First-principles data

When O vacancy with added S near the amorphous HfO₂/amorphous In₂O₃ interface (5.4 Å into the amorphous HfO2 from interface 1) is calculated with TASK (remark: one site in one model; the defect moves or rebonds away from this site; includes a wider rearrangement of the stack; an unsure charge correction; its depth differs with its charge; the same calculation in HSE06 missed its lab check), the thermodynamic transition level ε(+6/0) relative to the valence band maximum of amorphous In₂O₃ is 1.33 eV.